## MnTe in P4/nmm, transition: Néel
PBE+U linear response results
θ_CW (linear response): -1138 K
spin-wave bandwidth (linear response): 78 meV
linear-response magnon speed: 24.6 km s⁻¹
experiment: MnTe (phase not stated): Curie-Weiss temperature -690 K (hexagonal layer magnetic ion lattice)

## LaTiOsO6 (lanthanum titanium osmium oxide) in #84, transition: Néel
r²SCAN linear response results
θ_CW (linear response): -965 K

## MnAgAu intermetallic in #62, transition: Curie
PBE linear response results
θ_CW (linear response): 669 K

## NiZr4S8 (nickel zirconium sulfide) in #156, transition: Néel
r²SCAN linear response results
θ_CW (linear response): -14 K

## MnCoB (manganese cobalt boride) in #189, transition: Curie
PBE linear response results
θ_CW (linear response): 1108 K
spin-wave bandwidth (linear response): 906 meV

## Mn6Ru2Cu intermetallic in #139, transition: Néel
PBE linear response results
θ_CW (linear response): -1846 K
spin-wave bandwidth (linear response): 220 meV
linear-response magnon speed: 60.3 km s⁻¹

## MnFe2O4 in Imma, transition: Curie
PBE+U linear response results
θ_CW (linear response): -1072 K
spin-wave bandwidth (linear response): 157 meV
spin-wave stiffness D from linear response: 485 meV Å²
experiment: MnFe2O4 (spinel, Fd-3m): Curie-Weiss temperature 580 K (polycrystal, magnetic susceptibility)

## MnIr2 intermetallic in #62, transition: Néel
PBE linear response results
θ_CW (linear response): -525 K

## PdVF7 (palladium vanadium fluoride) in #2
r²SCAN linear response results
θ_CW (linear response): -340 K

## NiPtO2 (nickel platinum oxide) in #166, transition: Curie
r²SCAN linear response results
θ_CW (linear response): 496 K
spin-wave bandwidth (linear response): 346 meV
spin-wave stiffness D from linear response: 709 meV Å²

## Ti2CsICl4 in #12, transition: Néel
r²SCAN linear response results
θ_CW (linear response): -299 K
spin-wave bandwidth (linear response): 149 meV
linear-response magnon speed: 63.6 km s⁻¹

## YFe3Co2 in Cmmm, transition: Curie
r²SCAN linear response results
θ_CW (linear response): 2259 K
spin-wave bandwidth (linear response): 943 meV
spin-wave stiffness D from linear response: 681 meV Å²

## BaSrMn4P4 (barium strontium manganese phosphide) in #123
r²SCAN linear response results
θ_CW (linear response): -3233 K

## NiTh2N3 (nickel thorium nitride) in #71
r²SCAN linear response results
θ_CW (linear response): 72 K

## Mn4CrS5 (manganese chromium sulfide) in #20, transition: Néel
r²SCAN linear response results
θ_CW (linear response): -905 K

## RbFeTe2 (rubidium iron telluride) in #12
r²SCAN linear response results
θ_CW (linear response): -1751 K